PBE0-D3(BJ) on r2SCAN+rVV10 geometries predicts that the reaction Ge-S + HCl → Ge-Cl + H-S of one molecule with one Ge-S bond in GeS2 (amorphous) (for one representative 2.27 Å Ge–S bond, attacked Ge coordinated by 4 S, leaving S by 2 Ge, Ge–S–Ge angle 82°) (remark: not checked against measurements; a learned potential made the glass) has a ΔE(free molecule + empty glass → pre-reaction complex) of -0.39 eV.

rev-vdW-DF2 on r2SCAN+rVV10 geometries gives the reaction Ge-O + HCl → Ge-Cl + H-O of one molecule with one Ge-O bond in GeO2 (amorphous) (attack on the Ge of an GeO4 unit at one 1.75 Å bond chosen for a low saddle point, leaving O shared by 2 Ge with a bridging angle of 119°) (remark: not checked against measurements; a learned potential made the glass) a ΔE(free molecule + empty glass → pre-reaction complex) of -0.43 eV.

r2SCAN on r2SCAN+rVV10 geometries predicts that the reaction As-Se + NH3 → As-NH2 + H-Se of one molecule with one As-Se bond in As2Se3 (amorphous) (for one representative 2.42 Å As–Se bond, attacked As coordinated by 3 Se, leaving Se by 2 As, As–Se–As angle 100°) (remark: not checked against measurements; a learned potential made the glass) has a ΔE(free molecule + empty glass → pre-reaction complex) of 0.52 eV.

r2SCAN on r2SCAN+rVV10 geometries predicts that the reaction Si-O + CH3OH → Si-OCH3 + H-O of one molecule with one Si-O bond in B- and P-doped silica glass with B:P:Si = 3:2:14 (simulated as Si28B6P4O75) (r(Si–O) = 1.66 Å, θ(Si–O–P) = 123°, one bond selected for low ETS, attacked Si CN = 4 (O), leaving O CN = 1 (P) + 1 (Si)) (remark: not checked against measurements; the glass is a bond-switching model; other bonds change too; includes a lasting rearrangement of the glass) has a ΔE(free molecule + empty glass → pre-reaction complex) of -0.23 eV.